Simulation summary

Calculations on orthorhombic Zn2SrO3 (Cmc2_1, #36) with DFT (PBEsol) yield a shear modulus of 29 GPa and a Young's modulus E of 79 GPa.

With DFT (r2SCAN), we obtain for BaHf(BO3)2 (R-3) a shear modulus of 43 GPa and a Young's modulus E of 113 GPa.

Calculations on cubic Lu2Pb2O7 (Fd-3m, #227) with DFT (r2SCAN) yield a shear modulus of 81 GPa and a Young's modulus E of 208 GPa.

With DFT (r2SCAN), we obtain for monoclinic RuGaO4 (P2_1/c, #14) a shear modulus of 97 GPa and a Young's modulus E of 256 GPa.

Calculations on monoclinic TlBrF (Pm, #6) with DFT (r2SCAN) yield a shear modulus of 7 GPa and a Young's modulus E of 18 GPa.

With r2SCAN+rVV10, we obtain for zinc-blende GaBi (F-43m) a shear modulus of 24 GPa and a Young's modulus E of 61 GPa.

Calculations on monoclinic AlGa2Te3 (C2/m, #12) with DFT (r2SCAN) yield a shear modulus of 10 GPa and a Young's modulus E of 24 GPa.

With DFT (r2SCAN), we obtain for ScHf2NbCo8 (R3m) a shear modulus of 80 GPa and a Young's modulus E of 209 GPa.

With r2SCAN+rVV10, we obtain for orthorhombic ErAsSe (Pnma, #62) a shear modulus of 59 GPa and a Young's modulus E of 143 GPa.

Calculations on monoclinic InCsS2 (C2/c, #15) with DFT (r2SCAN) yield a shear modulus of 12 GPa and a Young's modulus E of 31 GPa.

With DFT (r2SCAN), we obtain for MnRuAs (P-62m) a shear modulus of 74 GPa and a Young's modulus E of 195 GPa.

Calculations on orthorhombic AlMoHf (Amm2, #38) with DFT (r2SCAN) yield a shear modulus of 71 GPa and a Young's modulus E of 186 GPa.

Calculations on orthorhombic RuB4 (Pmmn, #59) with DFT (r2SCAN) yield a shear modulus of 207 GPa and a Young's modulus E of 498 GPa.

With DFT (r2SCAN), we obtain for BaSn2Bi (Cm) a shear modulus of 13 GPa and a Young's modulus E of 33 GPa.

Calculations on monoclinic MoTaCa2O6 (P2_1/m, #11) with r2SCAN+U yield a shear modulus of 87 GPa and a Young's modulus E of 223 GPa.

Calculations on tetragonal GaNi7As2 (I4/mmm, #139) with DFT (r2SCAN) yield a shear modulus of 69 GPa and a Young's modulus E of 184 GPa.

With DFT (r2SCAN), we obtain for rhombohedral Mo3N2 (R-3m, #166) a shear modulus of 155 GPa and a Young's modulus E of 404 GPa.

With DFT (PBEsol), we obtain for orthorhombic WTi (Cmmm, #65) a shear modulus of 59 GPa and a Young's modulus E of 161 GPa.

Calculations on orthorhombic Fe2SrOS2 (Pmmn, #59) with DFT (r2SCAN) yield a shear modulus of 32 GPa and a Young's modulus E of 82 GPa.

In experiments on AuSn (P63/mmc), the Young's modulus is 87 GPa (δ, bulk specimen, nanoindentation). Calculations on δ-AuSn (P63/mmc) with DFT (LDA) yield a shear modulus of 26 GPa and a Young's modulus E of 71 GPa.

Calculations on orthorhombic PbZr2Ce (Cmcm, #63) with DFT (r2SCAN) yield a shear modulus of 35 GPa and a Young's modulus E of 89 GPa.

Calculations on Rb4As3 (Cmcm) with r2SCAN+rVV10 yield a shear modulus of 10 GPa and a Young's modulus E of 25 GPa.

Calculations on pyroxene-type GaBiO3 with DFT (r2SCAN) yield a shear modulus of 44 GPa and a Young's modulus E of 114 GPa.

With DFT (r2SCAN), we obtain for C15 Fe2Sc a shear modulus of 65 GPa and a Young's modulus E of 165 GPa.

With DFT (r2SCAN), we obtain for CaCd3O4 (Imm2) a shear modulus of 27 GPa and a Young's modulus E of 75 GPa.

Calculations on cubic PdOsSc2 (Fm-3m, #225) with r2SCAN+rVV10 yield a shear modulus of 67 GPa and a Young's modulus E of 176 GPa.

With r2SCAN+rVV10, we obtain for tetragonal AlCd2AgTe4 (I-4, #82) a shear modulus of 15 GPa and a Young's modulus E of 40 GPa.

Calculations on monoclinic Ti4CuSe8 (C2/m, #12) with r2SCAN+rVV10 yield a shear modulus of 35 GPa and a Young's modulus E of 87 GPa.

Calculations on monoclinic InSb3Te6 (P2_1/m, #11) with r2SCAN+rVV10 yield a shear modulus of 8 GPa and a Young's modulus E of 21 GPa.

Calculations on tetragonal TiZr3Ra4O12 (P4/mmm, #123) with DFT (r2SCAN) yield a shear modulus of 102 GPa and a Young's modulus E of 254 GPa.

Calculations on orthorhombic Ga4CdBaO8 (Imm2, #44) with DFT (r2SCAN) yield a shear modulus of 40 GPa and a Young's modulus E of 107 GPa.

With DFT (r2SCAN), we obtain for rhombohedral BaCs4F6 (R-3c, #167) a shear modulus of 8 GPa and a Young's modulus E of 22 GPa.